First-principles data

Rb2V3O8 in P4bm; r2SCAN+U; spontaneous magnetization: 0.052 T
Rb3NaAg2Sb2 in Pm; r2SCAN+rVV10; effective mass of electrons along the crystallographic b axis: 0.18 m_e; electron effective mass at 9° from [10−1]: 0.60 m_e; electron effective mass at 14° from [101]: 0.88 m_e